First-principles data

compound & space group & theory & calculated energy gap [eV] \\
\hline
Tl2K2Se2S & C2/m & r2SCAN+rVV10 & 0.28 \\
Al2Ba3N4 & Pnna & r²SCAN & 2.03 \\